Simulation summary

r²SCAN predicts that Al,Nb:HfO2, orthorhombic Pbcn, 6.25% Al + 6.25% Nb on cation sites (in-plane cell vectors of the polar phase's (001) plane scaled by -2% biaxial strain, own orientation of lowest energy, one special quasi-random Hf28Al2Nb2O64 cell) (remark: not checked against measurements) has a pseudocubic lattice parameter, shortest axis of 4.891 Å, an intermediate edge length of the pseudocubic cell of 5.152 Å and a length of the longest pseudocubic cell edge of 5.694 Å. ωB97M-V/SMD//B3LYP-D4 gives the aqueous cleavage of the Si-O bond of Si(OH)3-OH by water (helped by NH4⁺) (1 M etchant, 3 more waters treated explicitly, associative channel) (remark: this method missed its lab check) a Gibbs energy change ΔG for forming the prereaction complex from the separated reactants at 25 °C of 17.6 kJ/mol, a relative Gibbs energy of the intermediate adduct (25 °C, separated reactants taken as zero) of 91.1 kJ/mol and a G_rel of the product complex (25 °C, reference: infinitely separated reactants) of 20.0 kJ/mol. r²SCAN ΔSCF on r²SCAN+rVV10 geometries predicts that an N atom (bonded to 2 C and Hf, and to Hf of the surface) of intact adsorbed Hf(NMe2)4 on aminated m-HfO2(001) with 3.8 bridging NH2/nm² and 3.8 bridging OH/nm² (θ = 0.95 nm⁻²) (remark: its lab check passed, but had no case like this; the surface is metastable, as it has a lower form; at best metastable, as a reacted form is lower) has a N 1s binding energy (referenced to the vacuum level of the adsorbate-free surface, calibrated to one measured line) of 401.82 eV. r²SCAN predicts that a Ga atom (bonded to 5 O; to 6 O without the defect; 2.31 Å from the defect) at an O vacancy holding one H (charge -1; as H on metal; the missing O was bonded to 2 In and 2 Ga; nearest metals In at 1.6 Å, In at 2.1 Å, Ga at 2.2 Å, Ga at 2.3 Å and Zn at 3.4 Å) in amorphous oxide with a metal composition of In:Ga:Zn = 2:3:1 (remark: not checked against measurements; a learned potential made the glass; metals trap two of the electrons, and in HSE06 such forms are almost never as stable as charge +1; without the cell's charged background, about 0.2 eV higher per unit of positive charge; with the core hole its sign may differ) has a Ga 1s XPS binding energy shift (initial-state approximation) referenced to the mean of all Ga sites in the defect-free film of -0.18 eV and an initial-state Ga 1s core-level binding energy shift relative to the same atom in the defect-free structure of 0.15 eV. r²SCAN predicts that an O vacancy with added NH near the interface of amorphous SiO2 on amorphous InGaZnO4 (5.6 Å into the amorphous SiO2 from interface 1) (remark: one site in one model; a lower state of another sort isn't counted; not checked against measurements) has a binding energy of NH at the defect relative to a free NH radical (positive if bound), same charge +2 before and after of 1.58 eV, a BE w.r.t. free NH radical (EF at amorphous InGaZnO4 VB maximum, positive = bound) of 1.81 eV, a binding energy EB w.r.t. an isolated NH radical (EF = (EC + EV)/2 in a-InGaZnO4, positive means bound) of 2.86 eV and a NH binding energy in the n-type limit (εF at the CBM of amorphous InGaZnO4, isolated-radical reference, positive means bound) of 4.37 eV. r²SCAN on HSE06 geometries predicts that hafnium-site aluminum neighboring hafnium-site titanium (Al_Hf–Ti_Hf) in HfZrO4 [Pc] (polar orthorhombic phase, Hf and Zr in alternate (001) planes, charge -2, spin 1/2, about C1 symmetry, nucleus: O with 1 Hf at 2.00 Å, 1 Zr at 2.10 Å and 1 Ti at 2.13 Å, 2.13 Å from the atom with the most spin) has an oxygen-17 quadrupole coupling constant (QCC) of 1.61 MHz and a local spin population from Voronoi analysis of 0.021 electrons. r²SCAN gives an extra He atom in amorphous Ti42Si8N50 (mean over cells, without zero-point energy) (remark: not checked against measurements; a cell of the glass isn't fully settled; the settled glass's own saddles weren't calculated, which makes the barrier unsure; a most stable site has a host atom moved to another place, and a lower one may have been missed; for H in metallic glasses such barriers are mostly above the measured ones; a learned potential made the glass) an Ea,diff of 2.10 eV. PBE0-D3(BJ)//ωB97X-D3(BJ) gives the reactant complex (RC) of the oxidative addition IrCl(CO)2(g) + CH3CH2I(g) → Ir(C2H5)ClI(CO)2(g) (calculated as a singlet) (remark: not checked against measurements) a ΔH_298 with respect to the isolated reactants of -100.6 kJ/mol. HSE06 gives an As vacancy close to the interface between Al2O3 and the As-terminated GaAs(001) surface (6.5 Å into the GaAs from interface 1, the upper As-terminated (001) face of GaAs against Al2O3, at a site bonded to 4 Ga) (remark: one site in one model; this method missed its lab check) a U_eff (q = +2) of -0.46 eV and a U_eff (q = +1) of 1.12 eV. HSE06 gives a near-interface V_O–H defect in the Al2O3/GaN(0001) stack (1.1 Å deep in a-Al2O3 on Ga-face GaN (0001), interface 1) (remark: one site in one model; its depth differs with its charge) a total spin magnetic moment (q = -1) of 0.00 μ_B, a nearest-neighbour distance of the H atom (H–Al), q = -1 of 1.587 Å and a partial charge of the hydrogen atom from intrinsic atomic orbitals, charge state -1 of -0.27 e. r²SCAN gives an In atom (bonded to 5 O and 1 H; to 5 O without the defect; 1.96 Å from the defect) at interstitial H (charge -1; as H on metal; nearest metals Ga at 1.8 Å, In at 2.0 Å, In at 2.1 Å, Ga at 3.0 Å and Ga at 3.6 Å) in non-crystalline In-Ga oxide of metal composition In:Ga = 1:2 (remark: such values missed their lab check, which had only other elements; a learned potential made the glass; usually not the lowest form at this charge; the sign means little, as η is near 1) a ¹¹⁵In C_Q of 218 MHz and an asymmetry parameter η of the electric field gradient tensor of 0.93. HISS predicts that a Ga vacancy with added 2 H near the interface of Si3N4 on the polar faces of Al0.25Ga0.75N (3.2 Å inside Al0.25Ga0.75N from interface 1, where its (0001) metal face meets Si3N4) (remark: one site in one model; not checked against measurements) has a defect passivation energy with a reservoir of H2 molecules and a mid-gap Fermi level in Al0.25Ga0.75N (negative for an exothermic reaction) of -5.29 eV. r²SCAN gives a Ga atom (bonded to 4 O at 1.79 to 1.89 Å) in amorphous oxide with a metal composition of In:Ga:Zn = 1:4:1 (melt-quench model no. 5, without defects) (remark: such values missed their lab check; a learned potential made the glass) a ⁷¹Ga C_Q of 15.7 MHz and an asymmetry parameter η of the electric field gradient tensor of 0.43. r²SCAN predicts that a Zn atom (bonded to 4 O; 3.87 Å from the defect) at an O vacancy holding two H (charge 0; as two H on metals; the missing O was bonded to 1 Ga and 2 Zn; nearest metals Ga at 1.9 Å, Zn at 1.9 Å, Zn at 2.1 Å, Zn at 3.1 Å and Ga at 3.3 Å) in amorphous oxide with a metal composition of In:Ga:Zn = 1:1:2 (remark: such values missed their lab check; a learned potential made the glass) has a ⁶⁷Zn quadrupolar coupling constant C_Q of -30.2 MHz and an asymmetry parameter η of the electric field gradient tensor of 0.46. LAK on r²SCAN geometries predicts that an O atom (bonded to 4 Zn; 3.50 Å from the defect) at interstitial H (charge -1; as H on metal; nearest metals Zn at 1.7 Å, Zn at 1.7 Å, Zn at 2.2 Å, Zn at 2.8 Å and Zn at 3.4 Å) in non-crystalline Ga-Zn oxide of metal composition Ga:Zn = 1:5 (remark: such values missed their lab check; a learned potential made the glass; usually not the lowest form at this charge) has a C_Q (e²qQ/h) of ¹⁷O of -1.45 MHz. rev-vdW-DF2 gives O penetration into TiSi(210) (Si/Ti termination) (axes b < c < a, the most weakly bound atom of an adsorbed layer of 5.1 O atoms/nm² (5 per cell), with the others left on the surface, from its most stable site up to 2.15 Å deep to that 2.15 to 4.3 Å deep) (remark: not checked against measurements; not the effective barrier, as the route passes a lower minimum that would trap the atom) an ETS − EIS without zero-point energy of 1.44 eV. r²SCAN+rVV10 predicts that the reaction O-Ni(C5H5)* + H2O → O-Ni(OH)* + CpH (co-reactant's ligand exchange; following O-H* + NiCp2 → O-Ni(C5H5)* + CpH; the grafted Ni is bonded to one O of the surface) on α-cristobalite SiO2(101) terminated by 4.9 non-geminal single silanol groups per nm² (surface cell area 1.63 nm²) has a zero-point energy correction to the activation energy from the adsorbed state of -0.16 eV, a ZPE correction to the apparent activation barrier, measured from the separated reactants of -0.04 eV, a zero-point vibrational contribution to ΔE_ads in the pre-reaction state of 0.12 eV and a change in zero-point energy from the separated reactants to the separated products of 0.04 eV. r²SCAN-D4//ωB97X-D3(BJ) gives the gas-phase ion-pair formation e⁻ + SiBr(NMe2)2 → SiBr(NMe2)⁻ + NMe2⁺ (rearranged) + e⁻ (remark: not checked against measurements) a 0 K thermochemical threshold energy of 7.42 eV. r²SCAN predicts that carbon-site nitrogen neighboring carbon-site nitrogen (N_C–N_C) in 4H-SiC [P6_3mc] (ground-state configuration in each charge state) (remark: the pair may not be bound; not checked against measurements) has a lowest principal value of the defect elastic dipole, q = +1, Fermi energy at the valence-band maximum (expansion positive) of -12.2 eV, an intermediate principal double-force moment of the defect (elastic dipole, positive = expansive), charge +1, Fermi level at the top of the valence band of -6.4 eV and a most positive principal value of the elastic dipole tensor for charge state +1, Fermi level pinned at the VBM (positive for an expansive defect) of 0.4 eV. rev-vdW-DF2 predicts that SiH2Cl on Si-terminated C54 TiSi2(111) with 5.9 preadsorbed I atoms per nm² (1.36 nm² surface supercell) (remark: this method missed its lab check on clean surfaces; the layer has a lower arrangement that the search missed) has a formation energy relative to SiH4(g), HCl(g) and H2(g) of -0.84 eV and a change in adsorption energy relative to the clean surface (positive = weaker binding) of 0.51 eV. r²SCAN+rVV10//rev-vdW-DF2 predicts that CoH(PF3)4(ad) → Co(PF3)4(ad) + H(ad) on Co/Si-terminated CoSi(100) precovered with 12.8 × 10¹⁴ Si atoms/cm² (1.56 nm² surface supercell) (remark: the same calculation in rev-vdW-DF2 missed its lab check on clean surfaces' barriers; no saddle was found on the path; the slab's lower magnetic state isn't used; the clean surface's cell may differ in width; the clean surface's value is doubtful) has a peak energy shift ΔE_peak vs. the clean surface (proposed path, gas-referenced energies) of 0.52 eV. r²SCAN gives an H atom (neighbours Zn at 1.57 Å (which has 3 O), In at 2.09 Å (6 O); nearest O at 2.26 and 2.45 Å) at an O vacancy with one H 4.1 Å away (charge -1; as H on metal; the missing O was bonded to 1 In and 3 Zn; the metals nearest to the vacant site are In at 1.4 Å, Zn at 1.8 Å, Zn at 2.1 Å, Zn at 2.7 Å and Zn at 3.3 Å) in non-crystalline In-Zn oxide of metal composition In:Zn = 1:3 (remark: such values missed their lab check, which had only other elements; a learned potential made the glass; it may ionize in a larger cell; metals trap two of the electrons, and in HSE06 such forms are almost never as stable as charge +1) a ²H NMR quadrupolar coupling parameter C_Q of 0.065 MHz and an asymmetry parameter η of the electric field gradient tensor of 0.32. optB88-vdW//rev-vdW-DF2 gives the reaction Ni(EtCp)* + H* → Ni* + EtCpH* on Al-terminated Ni2Al3(10-11) (EtCpH: 1-ethylcyclopentadiene) (remark: the same calculation in rev-vdW-DF2 missed its lab check; the surface itself rearranges; the saddle is only one stage's, and another may be higher; DFT didn't follow the whole path) a barrier height from the separately adsorbed reactants of 2.74 eV. r²SCAN+rVV10 with HSE06 band edges gives interstitial Ru in zinc-blende GaSb [F-43m] (remark: an unsure finite-size correction; a lower state may be missing; spin-orbit coupling matters here, and is left out; less sure for a partly filled d or f shell; a charge may not be stable; the guest may have taken a host atom's site) a (+2/+1) defect level above the top of the valence band of 0.06 eV and a (+2/+1) defect level below the bottom of the conduction band of 0.82 eV. HSE06 on r²SCAN geometries gives an In atom (bonded to 5 O at 2.08 to 2.31 Å) in amorphous oxide with a metal composition of In:Ga:Zn = 3:2:1 (melt-quench model no. 7, without defects) (remark: such values missed their lab check, which had only other elements; a learned potential made the glass; the sign means little, as η is near 1) a ¹¹⁵In C_Q of 267 MHz. rev-vdW-DF2 predicts that the reaction (CH3)2NNH2* → CH3N(CH2)NH2* + H* on Rh(111) precovered with 1.3 hfac per nm² (1.57 nm² cell, hfac: hexafluoroacetylacetonate) (remark: this method missed its lab check on clean surfaces' barriers; the clean surface's cell may differ in width) has an ETS(covered) − ETS(clean), both relative to the gas phase of -0.51 eV. PBEsol + non-self-consistent spin-orbit coupling on rescaled r²SCAN geometries predicts that a freestanding (110) thin film (t = 0.42 nm) of OsAl [Pm-3m] (2-monolayer film, J ∥ [001], 300 K) (remark: not checked against measurements) has a ballistic conductance per unit width of 7.69 G₀/nm, a Sharvin conductance per unit cross section GSh/A of 1.41 ×10¹⁵ S/m², a ballistic conductance per unit area normalised by its bulk value of 1.16 and an electrical conductivity normalized to the bulk value for the same constant relaxation time of 0.896. PBEsol predicts that the close-packed step edges (alternating A/B) on the (0001) face of Ti [P6_3/mmc] (average of the two alternating single-layer steps on the unreconstructed stepped (0 1 -1 11) surface with 13.8 Å wide terraces) (remark: such dipoles came out smaller than the few measured ones) has an electric dipole moment of one repeat length of step (positive for work function change ΔΦ < 0) of 0.395 D. harmonic transition-state theory on RPBE//rev-vdW-DF2 predicts that the surface reaction SiH3N(CH3)2_ads → SiH2N(CH3)2_ads + H_ads on CoSi2(110), Co/Si termination (remark: an adsorbed state has a lower form, perhaps behind a barrier; it probably has a faster way to split; DFT didn't follow the whole path; the reactant is unbound in this method, so this means little) has a log10 of the forward rate constant in s⁻¹ at 200 °C of 11.6, a log10 of the forward rate constant in s⁻¹ at 300 °C of 11.7 and a log10 of the forward rate constant in s⁻¹ at 400 °C of 11.7. HSE06 predicts that a Tc atom occupying a Ga lattice site in zinc-blende GaP (ground-state configuration in each charge state) (remark: not checked against measurements) has a (0/-1) charge transition level above the VBM at -1.5% hydrostatic volume change of 1.760 eV, a (0/-1) charge transition level above the VBM at +1.5% hydrostatic volume change of 1.757 eV, an ε(0/-1) − E_VBM at -2% (001) biaxial strain, lowest-energy orientation of 1.621 eV, an ε(0/-1) − E_VBM at +2% (001) biaxial strain, lowest-energy orientation of 1.548 eV and a defect level E(0/-1) − Ev in the most stable orientation, uniaxially stressed along [110] to -1% strain of 1.682 eV. r²SCAN predicts that H_i in a-In-Sn-Zn-O (In:Sn:Zn = 3:1:2) (site average, O bonded to 2×In + 1×Sn) (remark: a learned potential made the glass; not checked against measurements) has a ΔE relative to the O-site average, q = +1 of -0.17 eV. ωB97M-V/SMD//B3LYP-D4 gives aqueous Si-O bond cleavage of SiF3-OAl(OH)3⁻ (Al silicate cluster model) by H3PO4 (1 M etchant, 3 more waters treated explicitly, associative channel) (remark: this method missed its lab check; in ωB97M-V/SMD it lies below a neighboring minimum, so is no barrier from that side; includes the metal's uptake of water; the metal may hold too few waters; forms with a further bridge, which can be much lower, were left out) a ΔG of TS2 vs. separated reactants (H transfer, 25 °C) of 10.4 kJ/mol.